Q: What does r²SCAN+rVV10 give for the band of the bend of OH bonded to Hf (mixed with the torsion of OH bonded to Si; one mode per cell) at the reacting site before the step O-HfCl2(OH)* + H2O → O-HfCl(OH)2* + HCl (earlier: HfCl4 binds at O-H and loses Cl as HCl, then H2O replaces the grafted group's Cl with OH, releasing HCl) on Q³ α-cristobalite SiO₂(101) surface (4.9 SiOH nm⁻²) (supercell cross-section 1.6 nm²)?
A: The proportion of the band due to the named motion is 59 %.